{"compound": "amorphous oxide of In and Zn in the atomic ratio 1:5", "system": "O atom (bonded to 2 In and 2 Zn; 2.32 Å from the defect) at interstitial H (charge -1; as a hydroxyl; nearest metals Zn at 2.3 Å, Zn at 2.3 Å, Zn at 2.6 Å, In at 2.6 Å and In at 2.6 Å)", "method": "r2SCAN", "remark": "not checked against measurements; a learned potential made the glass; metals trap two of the electrons, and in HSE06 such forms are almost never as stable as charge +1; without the cell's charged background, about 0.2 eV higher per unit of positive charge; with the core hole its sign may differ", "initial-state oxygen 1s core-electron binding energy minus its mean value in the film without defects [eV]": -0.20, "defect-induced initial-state shift in the O 1s binding energy of the same atom [eV]": -0.01}
{"compound": "amorphous oxide of Ga and Zn in the atomic ratio 5:1", "system": "O atom (bonded to 2 Ga and 1 Zn; 3.73 Å from the defect) at interstitial H (charge +1; as a hydroxyl; nearest metals Ga at 2.4 Å, Zn at 2.6 Å, Ga at 2.6 Å, Zn at 3.1 Å and Ga at 3.1 Å)", "method": "r2SCAN", "remark": "not checked against measurements; a learned potential made the glass; includes a lasting rearrangement of the glass; without the cell's charged background, about 0.2 eV higher per unit of positive charge; with the core hole its sign may differ", "initial-state oxygen 1s core-electron binding energy minus its mean value in the film without defects [eV]": 0.48, "defect-induced initial-state shift in the O 1s binding energy of the same atom [eV]": 0.16}